First-principles data

- Si(100)-(2×1), with one F on each dimer atom, etch step (*Si)2(*SiF)SiF + NH3(g) → (*Si)2(*SiF)Si(NH2) + HF(g) (NH3 replacing F), 1.18 nm² cell: r2SCAN+rVV10 ZPE correction to the activation energy from the adsorbed state 0.01 eV, ZPE correction to the transition-state energy relative to the separated reactants 0.09 eV, change in zero-point energy upon adsorption, before reaction 0.08 eV, zero-point contribution to ΔE_rxn from separated reactants to separated products -0.06 eV
- reaction of the HF₂⁻ anion with Si(OH)F₂–OSiH₃ (model compound for SiO₂) that cleaves the Si–O linkage in water, 2 additional explicit H₂O, etchant at 1 mol L⁻¹, associative reaction path: DLPNO-CCSD(T)/CBS//B3LYP-D4 plus ωB97M-V/SMD solvation (remark: this method missed its lab check) Gibbs free energy barrier at 25 °C (largest rise from the reactants or any preceding minimum) 47.3 kJ mol⁻¹, lg(k/s⁻¹) per bond from Eyring theory at 25 °C and c(etchant) = 1 mol/L 4.5
- surface decomposition of MoF₂* to MoF* + F* on the Si termination of Mo₃Si(110): optB88-vdW//rev-vdW-DF2 (remark: the same calculation in rev-vdW-DF2 missed its lab check) ETS − EIS, with the adsorbed reactant as initial state 0.08 eV
- gas-phase dissociative electron attachment e⁻ + AlPhCl → AlPh + Cl⁻: B2GP-PLYP-D3(BJ)//ωB97X-D3(BJ) (remark: not checked against measurements) reaction threshold energy from thermochemistry at 0 K 0.09 eV
- a-HfO₂ with OH coverage of 6.7 nm⁻², N atom (in C8H25N4Sn; bonded to 2 C and Sn, and to Hf of the surface) of reacted Sn(NMe2)4 (turned into C8H25N4Sn (with H from the slab, on Hf and O)), coverage 0.84 × 10¹⁴ cm⁻²: r2SCAN on r2SCAN+rVV10 geometries (remark: one small patch, and a learned potential made the glass; other products may be lower) Bader charge on N in the ground state -1.24 e, Bader charge on N in the core-hole state, including the charge of the hole -1.18 e, Bader electrons gained by the adsorbate upon core-hole creation (overestimates the charge transfer) 0.19
- yttrium and niobium co-doped HfO₂, monoclinic P21/c polymorph, 6.25% and 6.25% of cation sites respectively, fully relaxed, single Hf₂₈Y₂Nb₂O₆₄ SQS: r2SCAN+rVV10 effective coordination number around O 3.4, average first-shell bond length of O 2.126 Å
- amorphous Al₂O₃ with 7.2×10¹⁴ OH/cm², reaction Mo(CO)6 → Mo(CO)5* + CO at a full inhibitor layer of trichloro(propyl)silane (bound by Si(nPr)Cl3 + H* → SiC3H7Cl2* + HCl; 2.7 per nm²), less one molecule per cell,, cell footprint 1.11 nm²: HSE06-D3(BJ)//r2SCAN+rVV10 (remark: not checked against measurements; an unconfirmed saddle; one patch of a glass that a learned potential made; the slab has a lower form) ΔETS (vs. separated reactants) 0.62 eV, reaction barrier from the adsorbed state 1.55 eV
- the reaction H2O* + Cl* → HCl* + OH* on Si-terminated hexagonal MoSi2(10-11): harmonic transition-state theory on optB88-vdW//rev-vdW-DF2 (remark: the same calculation in rev-vdW-DF2 missed its lab check on barriers) log10 of the site-normalized forward rate constant in s⁻¹ at unit coverages, 200 °C 8.8, log10 of the site-normalized forward rate constant in s⁻¹ at unit coverages, 300 °C 9.4, log10 of the site-normalized forward rate constant in s⁻¹ at unit coverages, 400 °C 9.8, log10 kb (s⁻¹ per site, unit coverages) at 300 °C 9.7
- amorphous InZnO_x (In/Zn = 2/1), O atom (bonded to 4 In at 2.10 to 2.27 Å), melt-quench model no. 1, without defects: HSE06 on r2SCAN geometries (remark: such values missed their lab check; a learned potential made the glass) ¹⁷O quadrupolar coupling constant C_Q -1.96 MHz
- MgO in Fm-3m, N on O's site, charge -1, no free-carrier scattering, 1e20 defects/cm³: PBEsol (partly with r2SCAN force constants) + T-matrix and Boltzmann transport (remark: the same calculation in r2SCAN missed its lab check on dopants that give free carriers; the defect's scattering is probably a little low) κ_lat(200 K) 81.5 W m-1 K-1, κ_lat(400 K) 37.1 W m-1 K-1, κ_lat(600 K) 23.3 W m-1 K-1
- bare anatase TiO₂(101) slab, ordered monolayer of the alcohol C12H26O (R-OH → RO* + H*, R = dodecyl, H* on a surface anion), Γ = 2.58 molecules nm⁻², 1/cell: BEEF-vdW on rev-vdW-DF2 geometries (remark: not checked against measurements; protons moved, so the layer isn't quite the equation's product) energy of reaction per attached molecule starting from the unfunctionalised substrate and the gas (negative if downhill) -1.49 eV
- gaseous gallium tribromide (GaBr3), Ga atom (bonded to 3 Br), isolated gas-phase molecule: r2SCAN ΔSCF on r2SCAN+rVV10 geometries (remark: its lab check passed, but lacked some of these elements; its calibration, in a metal, may not carry over) Ga 2p3/2 core-electron binding energy (CEBE) relative to vacuum after calibration to a single measured line 1125.75 eV
- one Pt atom on free-standing pristine monolayer 1T-HfS2: HSE06+rVV10 on r2SCAN+rVV10 geometries (remark: the same calculation in r2SCAN+rVV10 missed its lab check) E_bind at the most favourable binding site, free-atom reference, positive when bound 4.49 eV
- short-circuited IrAl/BaTiO₃/IrAl (001) heterostructure with Ir-terminated IrAl and with BaTiO₃ in the tetragonal P4mm phase, tFE = 17 cation layers, BaO-terminated, IrAl (CsCl type) strained to the FE lattice, sharp interfaces, single domain, layer index starting at the interface at the tail of P: r2SCAN+rVV10 (remark: not checked against measurements; the electrode is strained by up to 6.2%) cation–anion polar displacement along the film normal in cation plane 1 0.52 Å, cation–anion polar displacement along the film normal in cation plane 2 0.17 Å, cation–anion polar displacement along the film normal in cation plane 3 0.18 Å, cation–anion polar displacement along the film normal in cation plane 4 0.18 Å, cation–anion polar displacement along the film normal in cation plane 5 0.17 Å, cation–anion polar displacement along the film normal in cation plane 6 0.17 Å
- ring-opening reaction of cyclo[C(CHC)CHCHCHCH]* to adsorbed CHCHC(CHC)CHCH over Ni(111): harmonic transition-state theory on r2SCAN+rVV10//rev-vdW-DF2 (remark: the same calculation in rev-vdW-DF2 missed its lab check on barriers) log10 of the rate constant of the forward reaction in s⁻¹ at 200 °C 2.4, log10 of the rate constant of the forward reaction in s⁻¹ at 300 °C 4.2, log10 of the rate constant of the forward reaction in s⁻¹ at 400 °C 5.5, decadic logarithm of the backward rate coefficient in s⁻¹ at 300 °C 8.7
- vacancy-compensated Gd-doped ZrO₂ (monoclinic, P21/c) with 6.25% Gd on cation sites and 1.56% vacancies on O sites, epitaxial constraint: polar phase (001), biaxial strain -3%, orientation of lowest energy for this phase, 1 SQS, Zr₃₀Gd₂O₆₃: r2SCAN+rVV10 (remark: the monoclinic phase is strongly distorted) crystal density 6.147 g/cm^3, ω_eff of the polar phonons 350 cm⁻¹
- amorphous SiO₂ with 4.1×10¹⁴ OH/cm², methoxo(methyl)bis(methylcyclopentadienyl)hafnium adsorbed on a full inhibitor layer of butylphosphonic acid (bound by BuPO3H2 + OH* → PC4H10O3* + H2O; 3.4 per nm²), less one molecule per cell,, cell footprint 1.45 nm²: r2SCAN+rVV10 (remark: a better pose may have been missed; one patch of a glass that a learned potential made; the slab has a lower form) nearest-neighbour distance from the molecule's H to inhibitor P 2.95 Å, height of the precursor's Hf relative to the undisturbed layer's topmost non-H atom -0.2 Å, net molecular charge in the adsorbed state (Bader partitioning) 0.01 e
- gaseous Al(C2H5)2I, 10 Pa in 100 Pa of N2: unimolecular rate theory on PBE0-D3(BJ) (remark: the same calculation in ωB97M-V missed its lab check on main-group rates) log10 k_uni (k_uni in s⁻¹, summed over all one-step decomposition channels) at 100 °C -5.9, log10 k_uni (k_uni in s⁻¹, summed over all one-step decomposition channels) at 200 °C -1.9, log10 k_uni (k_uni in s⁻¹, summed over all one-step decomposition channels) at 300 °C 0.7, log10 k_uni (k_uni in s⁻¹, summed over all one-step decomposition channels) at 400 °C 2.6, T_dec (total one-step unimolecular decomposition rate = 0.01 s⁻¹) 195 °C
- the second transition state in the aqueous cleavage of the B-O bond of B(OH)2-OSi(OH)3 (a cluster model of borosilicate glass) by HF with HCl, 3 further explicit waters, etchant at 1 mol/L, its parts already together, associative path; at this point: H transfer: B3LYP-D4/C-PCM length of the B–O bond to the leaving group 1.546 Å, absolute value of the imaginary frequency 512 cm⁻¹
- rhodium in Fm3̄m, crystal surface cut parallel to the (7 1̄ 1) plane, off-cut from (100), not reconstructed: PBEsol (remark: not checked against measurements) γ_surf 2.9 J/m^2
- substitutional nitrogen impurity (N_O) in low-density (5.53 g cm⁻³) amorphous InGaZnO₄, O site originally coordinated by Ga (1.88 Å) and three Zn (1.96, 2.03, 2.12 Å), EF at the CBM, referenced to ½N₂ and ½O₂: r²SCAN (remark: a learned potential made the glass; not checked against measurements, and a related check on crystals missed; one site in one model) charged-state formation energy (q = -1) 3.70 eV
- Cu2O in Pn-3m, Pt on Cu's site: G₀W₀@r2SCAN + r2SCAN relaxation energies (remark: not converged with the cell's size; spin-orbit coupling matters here, and is left out; less sure for a partly filled d or f shell; a doubtful quasiparticle; not checked against measurements) (1+/0) charge transition level above the VBM 0.18 eV
- CH₃C(CH₃)O on Si-terminated C54-TiSi₂(111): r2SCAN+rVV10//rev-vdW-DF2 (remark: the same calculation in rev-vdW-DF2 missed its lab check) adsorption energy E_ads (negative = bound) -1.24 eV, energy of formation from CH₄(g), H₂O(g) and H₂(g) 1.99 eV
- gas-phase reaction Sn(OEt)2 → SnH(OEt) + MeCHO: transition-state theory on CCSD(T)//PBE0-D3(BJ) (remark: not checked against measurements; the saddle lies below the separated products) log10(k∞/s⁻¹) at 200 °C -1.4, log10(k∞/s⁻¹) at 300 °C 1.2, log10(k∞/s⁻¹) at 400 °C 3.1